Computed values

Compound	Space group	System	Theory	Remark	Result
W2TeO9	No. 65	-1.2% [100] uniaxial strain	PET-OMat-S (machine-learned potential)	-	strain energy per atom 2.419 meV atom⁻¹; uniaxial normal stress (compression negative) -4.227 GPa
tetranickel nitride (Ni4N)	No. 221	under biaxial strain of -0.5% in the (110) plane	MACE-MPA-0 (machine-learned potential)	-	strain energy per atom 0.488 meV atom⁻¹; mean in-plane normal stress in the tension-positive convention -1.572 GPa
alpha-sodium metavanadate	-	under biaxial strain of -0.5% in the (100) plane	SevenNet-0 (machine-learned potential)	-	strain energy per atom 0.124 meV atom⁻¹; mean in-plane normal stress in the tension-positive convention -0.269 GPa
AuCu3Sn4	P2/m	-0.8% biaxial strain in the (001) plane	DFT (PBE)	doubtful	strain energy per atom 0.391 meV atom⁻¹
w-BN	P63mc	-1.5% biaxial strain in the (0001) plane	non-SCC DFTB (tight binding)	-	strain energy per atom 7.078 meV atom⁻¹; mean in-plane normal stress in the tension-positive convention -12.42 GPa
TiMn2	No. 194	(0001) biaxial strain, ε∥ = +2%, ε⊥ = 0	DFT (PBEsol)	doubtful	strain energy per atom 15.41 meV atom⁻¹
tantalum pentoxide (Ta2O5)	No. 59	under biaxial strain of +1.5% in the (001) plane	r2SCAN meta-GGA	doubtful: it includes the strain energy of another functional's geometry	strain energy per atom 6.264 meV atom⁻¹
ordered Si0.5Ge0.5	No. 51	under biaxial strain of -1% in the (100) plane	PET-OMAD-S (machine-learned potential)	-	strain energy per atom 2.229 meV atom⁻¹; mean in-plane normal stress in the tension-positive convention -1.665 GPa
NiAs-type titanium arsenide	No. 194	under biaxial strain of -0.8% in the (0001) plane	PET-MAD-S 1.6 (machine-learned potential)	-	strain energy per atom 1.257 meV atom⁻¹; mean in-plane normal stress in the tension-positive convention -1.329 GPa
ordered In0.5Ga0.5As	No. 156	under biaxial strain of +1.5% in the (11-20) plane	PET-MAD-S 1.6 (machine-learned potential)	-	strain energy per atom 4.300 meV atom⁻¹; mean in-plane normal stress in the tension-positive convention 1.762 GPa
ordered GaSe0.5S0.5	No. 187	under biaxial strain of -1.5% in the (0001) plane	PBE+D3(BJ)	-	strain energy per atom 4.421 meV atom⁻¹; mean in-plane normal stress in the tension-positive convention -1.952 GPa
zincblende cadmium sulfide	-	+1% [111] uniaxial strain	DFT (PBE)	-	strain energy per atom 0.475 meV atom⁻¹; uniaxial normal stress (compression negative) 0.684 GPa
ZnSnCSe	No. 24	-0.75% [010] uniaxial strain	PBE+D3	-	strain energy per atom 0.230 meV atom⁻¹; uniaxial normal stress (compression negative) -0.494 GPa
SnGe2Si3N8	No. 12	+1.2% [100] uniaxial strain	DFT-LDA	-	strain energy per atom 1.952 meV atom⁻¹; uniaxial normal stress (compression negative) 5.385 GPa
GaAl2N3	No. 71	under biaxial strain of -1% in the (001) plane	SevenNet-l3i5+D3(BJ) (machine-learned potential)	-	strain energy per atom 3.148 meV atom⁻¹; mean in-plane normal stress in the tension-positive convention -5.963 GPa
ordered WS0.5Se1.5	No. 12	under biaxial strain of +3% in the (100) plane	PBE+D3(BJ)	-	strain energy per atom 24.67 meV atom⁻¹; mean in-plane normal stress in the tension-positive convention 6.695 GPa
CuPt-ordered InP0.5As0.5	-	+1% [0001] uniaxial strain	DFT (PBEsol)	-	strain energy per atom 0.777 meV atom⁻¹; uniaxial normal stress (compression negative) 0.954 GPa
Li2MnF5	No. 15	-1% [010] uniaxial strain	CHGNet 0.3.0 (machine-learned potential)	not the ground state	strain energy per atom 0.154 meV atom⁻¹; uniaxial normal stress (compression negative) -0.440 GPa
SrZrO3	Pnma	-1.5% uniaxial strain along [010]	rev-vdW-DF2	-	strain energy per atom 2.618 meV atom⁻¹; uniaxial normal stress (compression negative) -3.495 GPa
AgAl	P-6m2	+1.6% biaxial strain in the (0001) plane, other dimensions held	EAM (force field)	doubtful: it relaxed to a cell whose proportions differ from the given one's by over 8%	strain energy per atom 6.426 meV atom⁻¹; mean in-plane normal stress in the tension-positive convention 3.549 GPa
tiemannite (mercury selenide)	-	under biaxial strain of +1.5% in the (001) plane	r2SCAN meta-GGA	-	strain energy per atom 1.307 meV atom⁻¹; mean in-plane normal stress in the tension-positive convention 0.497 GPa
Ca2H2ClBr	No. 99	under biaxial strain of -1% in the (001) plane	r2SCAN+D3(BJ)	-	strain energy per atom 0.850 meV atom⁻¹; mean in-plane normal stress in the tension-positive convention -0.718 GPa
α-gallium nitride	-	+1% [11-20] uniaxial strain	GFN1-xTB (tight binding)	-	strain energy per atom 0.592 meV atom⁻¹; uniaxial normal stress (compression negative) 1.461 GPa
GaIn5N6	No. 156	under biaxial strain of -1.5% in the (11-20) plane	DFT (PBE)	-	strain energy per atom 4.950 meV atom⁻¹; mean in-plane normal stress in the tension-positive convention -3.324 GPa